Calculated properties

Q: What does PET-OMat-S (machine-learned potential) give for Ni_Ir in Y2IrRh in Fm-3m, no. 225 (1 in every 8 substituted)?
A: The substitution energy E_sub is 0.98 eV.

Q: What does HSE06 give for As_C in B6C in R-3m, no. 166 (1 in every 8 substituted) (remark: doubtful: it includes the strain energy of another functional's geometry)?
A: The substitution energy E_sub is 0.20 eV.

Task: estimate the vdW-DF-cx result for Bi_Ti (11-fold site) in omega-titanium (1 in every 36 substituted) (remark: doubtful: it includes the strain energy of another functional's geometry).
Answer: substitution energy E_sub 0.29 eV

Task: estimate the AM05 result for Cl_O (site 2 of 4) in Sc3AlO6 in Cmc21, no. 36 (1 in every 24 substituted) (remark: doubtful: it includes the strain energy of another functional's geometry).
Answer: substitution energy E_sub 5.39 eV

Q: What does PBEsol give for Au substituting for B in Mg3BN3 in P63/mmc (1 in 6)?
A: The substitution energy E_sub is 4.99 eV.

Task: estimate the PBEsol result for Cd_Ga (site 1 of 3) in La2Pt3InGa4 in C222, no. 21 (1 in every 12 substituted).
Answer: substitution energy E_sub 1.18 eV

Task: estimate the PBEsol result for Ca_Cu in L10 AuCu (1 in every 16 substituted).
Answer: substitution energy E_sub -0.57 eV

Q: What does r2SCAN+rVV10 give for Nb substituting for Sc in rock-salt ScN in Fm-3m (1 in 16)?
A: The substitution energy E_sub is 1.25 eV.